Compound, Symmetry, Functional, Result
Y2AgIn2, P4/mbm, r2SCAN meta-GGA, ρλ product along the least favorable axis 19.6 ×10⁻¹⁶ Ω m²; transport spin polarization Pt 0.0 %
RbPdH2, Cmcm, r2SCAN meta-GGA, ρλ product along the least favorable axis 498 ×10⁻¹⁶ Ω m²